First-principles data

| formula | symmetry | functional | formation energy [eV per atom] |
|---|---|---|---|
| BaSr8In2 | C2/m, #12 | DFT (r2SCAN) | -0.20 |